Relaxed structures from a DFT study of Mo substituting for Ni at the (011) twin boundary in MnP-type NiSi

They can include metastable forms and reference structures, such as a clean host or a free molecule. Learned potentials proposed many of the starting structures, and made any amorphous part.

A bicrystal and its third vector (MoNi79Si80), relaxed in r2SCAN:
160
Lattice="5.111 6.4961 -0.0017 -5.111 6.4961 -0.0015 -0.0005 -0.0072 28.7905" pbc="T T T"
Ni 1.278 2.074 0.009
Ni -1.277 2.721 0.004
Ni -1.279 5.321 0.011
Ni -3.833 5.97 0.001
Ni 1.278 5.969 -0.002
Ni 1.279 8.57 0.004
Ni -1.279 9.217 -0.004
Si -0.4 7.248 0.947
Si 0.397 10.495 0.95
Si -0.401 0.747 0.955
Si 0.402 4.001 0.952
Si -2.85 5.528 1.964
Si 2.267 5.532 1.959
Si -2.262 8.779 1.96
Si 2.846 8.777 1.962
Ni -1.22 4.201 2.688
Ni -3.891 7.45 2.685
Ni 1.217 7.452 2.686
Ni -1.218 10.699 2.687
Ni 1.317 3.655 3.071
Ni -1.316 6.898 3.062
Ni 3.796 6.9 3.074
Ni 1.313 10.148 3.068
Si -0.346 2.336 3.846
Si 0.347 5.583 3.84
Si -0.35 8.828 3.843
Si 0.349 12.077 3.848
Si -2.195 3.987 4.791
Si 2.929 3.986 4.792
Si -2.918 7.235 4.789
Si 2.186 7.236 4.793
Ni 1.246 2.691 5.585
Ni -1.239 5.934 5.586
Ni 3.868 5.933 5.583
Ni 1.235 9.185 5.585
Ni -1.316 2.104 5.928
Ni -3.793 5.351 5.937
Ni 1.317 5.353 5.922
Ni -1.315 8.601 5.931
Si 0.36 0.803 6.691
Si -0.365 4.052 6.694
Si 0.357 7.297 6.71
Si -0.367 10.548 6.725
Si -2.182 5.686 7.678
Si 2.922 5.688 7.669
Si -2.901 8.935 7.668
Si 2.195 8.929 7.658
Ni 1.233 4.372 8.417
Ni 3.878 7.64 8.432
Ni 1.246 10.873 8.44
Ni -1.239 7.637 8.46
Ni -1.308 3.789 8.775
Ni -3.796 7.039 8.763
Ni 1.327 7.046 8.785
Ni -1.305 10.325 8.832
Si 0.372 2.481 9.586
Si -0.361 5.737 9.588
Si 0.379 8.986 9.571
Si -0.347 12.271 9.608
Si -2.879 4.112 10.517
Si 2.142 4.102 10.494
Si 2.937 7.323 10.542
Si -2.228 7.356 10.532
Ni -1.223 2.821 11.291
Ni 1.154 6.04 11.338
Ni -1.231 9.235 11.268
Ni -3.813 6.015 11.358
Ni 1.385 8.679 11.63
Ni 1.348 2.288 11.713
Ni -1.347 5.5 11.701
Mo 3.741 5.386 11.851
Si -0.259 0.964 12.403
Si -0.312 7.44 12.411
Si 0.448 10.551 12.435
Si 0.253 4.171 12.462
Si 2.94 9.003 13.427
Si -2.116 9.059 13.418
Si -2.932 5.731 13.488
Si 2.053 5.774 13.551
Ni 3.83 7.007 14.34
Ni 1.258 3.761 14.426
Ni -1.279 7.053 14.394
Ni -3.81 7.679 14.393
Ni -1.28 4.408 14.462
Ni 1.268 7.689 14.477
Ni 1.298 10.261 14.469
Ni -1.312 10.916 14.544
Si -0.407 2.452 15.347
Si 0.363 5.749 15.392
Si -0.415 8.99 15.385
Si 0.399 12.253 15.365
Si 2.865 7.425 16.343
Si -2.844 4.201 16.415
Si 2.257 4.191 16.391
Si -2.267 7.438 16.369
Ni 1.216 2.272 17.104
Ni -1.217 5.513 17.137
Ni 3.895 5.505 17.119
Ni 1.23 8.764 17.091
Ni -1.308 2.807 17.482
Ni -3.794 6.075 17.499
Ni 1.32 6.073 17.487
Ni -1.317 9.31 17.508
Si -0.35 0.884 18.26
Si 0.351 4.136 18.264
Si -0.341 7.387 18.263
Si 0.355 10.629 18.266
Si -2.19 5.737 19.224
Si 2.919 5.729 19.212
Si -2.93 8.981 19.21
Si 2.189 8.979 19.2
Ni -1.242 3.783 20.008
Ni -3.874 7.032 20.009
Ni 1.243 7.032 20.007
Ni -1.242 10.28 20.008
Ni -1.316 7.623 20.342
Ni 3.792 7.618 20.341
Ni 1.314 4.367 20.353
Ni 1.318 10.863 20.351
Si 0.361 2.419 21.124
Si -0.363 5.675 21.126
Si 0.365 8.916 21.123
Si -0.365 12.165 21.121
Si -2.193 4.034 22.09
Si 2.918 4.033 22.09
Si -2.916 7.281 22.086
Si 2.194 7.28 22.088
Ni -1.239 2.087 22.861
Ni -3.874 5.334 22.864
Ni 1.238 5.333 22.865
Ni -1.239 8.582 22.86
Ni 1.313 2.67 23.205
Ni -1.316 5.918 23.207
Ni 3.796 5.918 23.206
Ni 1.314 9.167 23.205
Si 0.366 0.721 24.001
Si -0.369 3.969 24.003
Si 0.366 7.217 24.001
Si -0.368 10.465 24.001
Si -2.902 5.563 24.949
Si 2.209 5.565 24.95
Si -2.209 8.812 24.945
Si 2.903 8.812 24.947
Ni 1.24 3.635 25.719
Ni -1.241 6.882 25.719
Ni 3.871 6.884 25.723
Ni 1.24 10.131 25.721
Ni -1.338 4.182 26.107
Ni -3.775 7.431 26.101
Ni 1.337 7.432 26.103
Ni -1.338 10.679 26.106
Si -0.287 2.265 26.835
Si 0.287 5.513 26.831
Si -0.289 8.759 26.83
Si 0.29 12.008 26.83
Si -2.956 3.984 27.844
Si 2.151 3.982 27.84
Si -2.156 7.23 27.838
Si 2.955 7.234 27.842
Ni 3.833 5.315 28.785
